r2SCAN meta-GGA predicts that a (100)-cut slab of Ca-Pd-Bi compound Ca₂Pd₂Bi (≈8-Å-thick layer with the outermost Ca substituted by Mg, indices in the ordered crystal's lattice basis) has a work function of 3.58 eV.
PBE0 gives the zinc indium tin arsenide ZnIn₂SnAs₄ (space group No. 121) a calculated widest gap near the Fermi level of 1.075 eV and a calculated gap between filled and empty levels of 1.075 eV.
HSE06 hybrid DFT gives a neutral Si self-interstitial in lanthanum zinc silicide LaZnSi (space group No. 194) (36-atom supercell) a density of states within about 0.4 eV of the Fermi level of 0.401 states/eV per atom.
r2SCAN meta-GGA gives an Al atom occupying a B lattice site in a sheet of BSe (boron monoselenide) (1 of 32 replaced) an electron affinity of 2.98 eV.
GGA-PBEsol gives a (100)-oriented surface of strontium manganese antimonide SrMnSb₂ (space group No. 129) (4.4-Å-thick slab) (remark: not the ground state) a mean distance to the nearest neighbour of 2.822 Å, a distance between the film's outermost nuclei of 3.764 Å and a shortest distance between two atoms of 2.579 Å.
r2SCAN meta-GGA predicts that the Ti-Ag compound Ti₂Ag₃ (space group No. 139) has a lattice constant a of 3.400 Å, a lattice constant c of 14.86 Å, a density of 8.108 g/cm³, a mean distance to the nearest neighbour of 2.825 Å and a mean distance from Ag to its 14 nearest neighbours of 3.011 Å.
r2SCAN meta-GGA gives a neutral V vacancy in a sheet of VSe2H (48-atom cell, from the pure elements) a formation energy of 6.98 eV.
GGA-PBEsol gives the Zr-Zn-In compound Zr₆Zn₅In (space group No. 71) a bulk modulus of 111 GPa.